DFT results

InGaSb2 in P1, neutral gallium-on-antimony antisite (GaSb) (next to 3 Ga and 1 In), simulation box of 36 atoms by r2SCAN+rVV10 -> calculated highest occupied to lowest unoccupied eigenvalue gap 0.000 eV
Ag2InGaSe4 in I-4 by PBEsol -> calculated highest occupied to lowest unoccupied eigenvalue gap 0.047 eV
In2PAs in Pmn21, selenium atom occupying an arsenic lattice site (SeAs), site fraction 1/8 by AM05 -> calculated highest occupied to lowest unoccupied eigenvalue gap 0.000 eV
MoSeTe in P-6m2, phosphorus atom occupying a selenium lattice site (PSe), 25% P-doped, under -2.4% (0001) epitaxial strain by AM05 -> calculated highest occupied to lowest unoccupied eigenvalue gap 0.000 eV
In3Ga3PAs5 in Pmm2, sulfur atom occupying an arsenic lattice site (SAs) (site 2 of 3), S doping level: 20% by PBEsol+D3 -> calculated highest occupied to lowest unoccupied eigenvalue gap 0.000 eV
Sn3GeSi2 in P3m1 by PW91 -> calculated highest occupied to lowest unoccupied eigenvalue gap 0.000 eV
TaNbO5 in Pm, chlorine atom occupying an oxygen lattice site (ClO) (site 2 of 5), Cl doping level: 10% by PBEsol -> calculated highest occupied to lowest unoccupied eigenvalue gap 0.000 eV
In3Ga3As5Sb in Cm, phosphorus atom occupying an arsenic lattice site (PAs) (site 2 of 5), site fraction 1/15 by PBEsol -> calculated highest occupied to lowest unoccupied eigenvalue gap 0.000 eV
GeSb2S4 in R3m, chlorine atom occupying a sulfur lattice site (ClS) (site 2 of 4), Cl doping level: 25% by rev-vdW-DF2 -> calculated highest occupied to lowest unoccupied eigenvalue gap 0.000 eV
GeSi2 in Cm, neutral vacant silicon site (VSi) (site 8 of 8), simulation box of 36 atoms by HSE03 -> calculated highest occupied to lowest unoccupied eigenvalue gap 0.041 eV
InGa3Se4 in P3m1, antimony atom occupying a selenium lattice site (SbSe) (site 3 of 4), 25% Sb-doped, under -1% (0001) epitaxial strain by vdW-DF-cx -> calculated highest occupied to lowest unoccupied eigenvalue gap 0.000 eV
SiGe in Pm, phosphorus atom occupying a silicon lattice site (PSi) (site 4 of 4), site fraction 1/16 by GFN1-xTB (tight binding) -> calculated highest occupied to lowest unoccupied eigenvalue gap 0.000 eV
Ga7As3Sb4 in P1, neutral Ga vacancy (site 4 of 7), 28-atom cell by r²SCAN -> calculated highest occupied to lowest unoccupied eigenvalue gap 0.000 eV
Sc4AlN5 in Immm, germanium atom occupying a nitrogen lattice site (GeN) (site 3 of 3), Ge doping level: 10% by r²SCAN -> calculated highest occupied to lowest unoccupied eigenvalue gap 0.000 eV
SnMoS4 in P-6m2, neutral sulfur-on-tin antisite (SSn), +2.4% biaxial strain in the (0001) plane, 24-atom supercell by rev-vdW-DF2 -> calculated highest occupied to lowest unoccupied eigenvalue gap 0.000 eV
Cs2SnBr2I4 in I4/mmm, chlorine atom occupying a bromine lattice site (ClBr), site fraction 1/8 by LDA -> calculated highest occupied to lowest unoccupied eigenvalue gap 0.030 eV
SnSi11 in P-4m2 by PBEsol -> calculated highest occupied to lowest unoccupied eigenvalue gap 0.170 eV
CdHg2SeTe2 in P3m1, nitrogen atom occupying a selenium lattice site (NSe), site fraction 1/4 by LDA -> calculated highest occupied to lowest unoccupied eigenvalue gap 0.000 eV
In2SbAs in P-4m2, Sn substituting for In, 1 in 16 by LDA -> calculated highest occupied to lowest unoccupied eigenvalue gap 0.000 eV
InScO3 in R3c, lead atom occupying an indium lattice site (PbIn), site fraction 1/8 by r2SCAN+rVV10 -> calculated highest occupied to lowest unoccupied eigenvalue gap 0.384 eV
chalcopyrite cadmium germanium diarsenide in I-42d, tin atom occupying a germanium lattice site (SnGe), site fraction 1/8 by HSE06@PBE (remark: doubtful: a single step from semilocal orbitals may not be sound here) -> calculated highest occupied to lowest unoccupied eigenvalue gap 0.162 eV
Ge2BiSbTe5 in Cm, arsenic atom occupying a tellurium lattice site (AsTe) (site 4 of 5), site fraction 1/20 by optB86b-vdW -> calculated highest occupied to lowest unoccupied eigenvalue gap 0.000 eV
Cd2SSe in P3m1, Sb substituting for Se (site 1 of 3), 1 in 9 by LDA (remark: doubtful: the moment doesn't fit the electron count, so bands are partly filled on this k-mesh) -> calculated highest occupied to lowest unoccupied eigenvalue gap 0.000 eV
IrCo3Si4 in R3 by HSE06 (remark: doubtful: the step to a band edge, which was taken from another method's bands, may not hold here) -> calculated highest occupied to lowest unoccupied eigenvalue gap 0.000 eV